{"compound": "copper", "space_group": "Fm-3m", "system": "step edge parallel to [001] between (110) terraces, unreconstructed monatomic step, vicinal (430) surface, terrace width 8.8 Å, averaged over Cu atoms with coordination number 7 (cutoff 3.03 Å)", "method": "DFT-PBEsol", "outward displacement from the bulk site (normal to the vicinal surface) [Å]": -0.07, "mean change in its bond lengths from the bulk [%]": -1.8, "centre of its occupied d states (relative to the Fermi level) [eV]": -2.38}
{"compound": "molybdenum", "space_group": "Im-3m", "system": "step edge parallel to [001] between (110) terraces, 8-fold coordinated Mo atom (neighbors within 3.25 Å) on the stepped (320) surface with 11.1 Å wide terraces and unreconstructed single-layer steps", "method": "DFT-PBEsol", "outward displacement from the bulk site (normal to the vicinal surface) [Å]": -0.20, "mean change in its bond lengths from the bulk [%]": -3.4, "centre of its occupied d states (relative to the Fermi level) [eV]": -2.13}
{"compound": "ruthenium monoaluminide", "space_group": "Pm-3m", "system": "(211) surface plane, bulk cleaved between layers separated by 1.22 Å, 15.8 Å slab with Ru and Al in each outermost layer, after relaxation in the 1×1 cell, Ru lying 2.36 Å inward of the outermost atom", "method": "DFT (r2SCAN)", "remark": "r2SCAN probably overstates the clean faces' magnetism", "outward displacement from the bulk site [Å]": -0.02, "lateral displacement from the bulk site [Å]": 0.02, "Bader charge [e]": -2.22, "shortest Ru-Al distance [Å]": 2.478, "atomic magnetic moment [μB]": 0.09}
{"compound": "elemental ruthenium", "space_group": "P6₃/mmc", "system": "ledge along [-12-10] characteristic of vicinal planes tilted towards (0001) from the (10-11) face, single-height step modelled by the stepped (30-34) surface without reconstruction, terraces 15.6 Å across ending in two closely spaced planes, edge termination most favoured by PBEsol, whose most undercoordinated atom is 7-coordinate Ru, for the 7-coordinate Ru atom counting neighbours out to 3.15 Å", "method": "DFT-PBEsol", "outward displacement from the bulk site (normal to the vicinal surface) [Å]": -0.15, "mean change in its bond lengths from the bulk [%]": -2.9, "centre of its occupied d states (relative to the Fermi level) [eV]": -2.63}
{"compound": "nickel monoaluminide", "space_group": "Pm-3m", "system": "(100) surface plane, slab thickness 17.2 Å, surface cell 1×1, ions relaxed, plane spacing d = 1.43 Å at the cut, as-cut terminations Ni and Al, Ni side, Ni atom nearest the vacuum", "method": "DFT (r2SCAN)", "remark": "r2SCAN probably overstates the clean faces' magnetism", "outward displacement from the bulk site [Å]": -0.10, "lateral displacement from the bulk site [Å]": 0.00, "Bader charge [e]": -1.12, "shortest Ni-Al distance [Å]": 2.395}
{"compound": "moly disilicide", "space_group": "I4/mmm", "system": "(110) surface plane, C11b structure, 15.8 Å thick slab, relaxed (1×1) surface cell, cleaved at an interlayer spacing of 2.26 Å, mixed Mo–Si termination on both surfaces, Si atom 2.23 Å below the topmost atom", "method": "DFT (r2SCAN)", "outward displacement from the bulk site [Å]": 0.02, "lateral displacement from the bulk site [Å]": 0.00, "Bader charge [e]": -0.03, "shortest Si-Mo distance [Å]": 2.508}
{"compound": "cobalt disilicide", "system": "B-steps, running along a close-packed direction with triangular microfacets, on the (111) surface, CaF2-type, unreconstructed vicinal (110), 4.3 Å wide terraces terminated by a complete Si-Co-Si trilayer, monolayer-high step, lowest-energy edge (PBEsol, midpoint of the chemical potential range), stoichiometric, least coordinated atom Co (CN = 6), at the Co site with CN = 6 within 2.76 Å", "method": "DFT-PBEsol", "outward displacement from the bulk site (normal to the vicinal surface) [Å]": 0.03, "mean change in its bond lengths from the bulk [%]": 0.0, "centre of its occupied d states (relative to the Fermi level) [eV]": -1.96}